DFT results

We ran DFT-r2SCAN on Zr3NbNi2N (space group Fd-3m) and found that its shear modulus is 82 GPa and its Young's modulus is 212 GPa.
When MgHgCd2Se4 (space group I-42m) is calculated with r²SCAN+rVV10, the shear modulus is 15 GPa and the Young's modulus is 40 GPa.
We ran DFT-r2SCAN on Nd₂CaB₁₅H₂ (space group I4/mmm) and found that its shear modulus is 86 GPa and its Young's modulus is 212 GPa.
When Sn₂CaS₂ (space group P-3m1) is calculated with r²SCAN+rVV10, the shear modulus is 21 GPa and the Young's modulus is 56 GPa.
We ran DFT-r2SCAN on SnBiTe (space group P-3m1) and found that its shear modulus is 29 GPa and its Young's modulus is 71 GPa.
When W₆BeO₁₂ (space group R3) is calculated with DFT-r2SCAN, the shear modulus is 90 GPa and the Young's modulus is 225 GPa.
When WTiO₅ (space group P2₁/c) is calculated with DFT-r2SCAN, the shear modulus is 74 GPa and the Young's modulus is 185 GPa.
When LiTi5C4O2 (space group P-3m1) is calculated with DFT-r2SCAN, the shear modulus is 143 GPa and the Young's modulus is 347 GPa.
We ran DFT-r2SCAN on Be₃Ru (space group I4/mmm) and found that its shear modulus is 142 GPa and its Young's modulus is 340 GPa.
When Zn₃MgS₄ (space group P-43m) is calculated with r²SCAN+rVV10, the shear modulus is 30 GPa and the Young's modulus is 79 GPa.
When NiCrAs₂ (space group P-3m1) is calculated with DFT-r2SCAN, the shear modulus is 58 GPa and the Young's modulus is 148 GPa.
When CoFe₃ (space group P4/mmm) is calculated with DFT-r2SCAN, the shear modulus is 106 GPa and the Young's modulus is 270 GPa.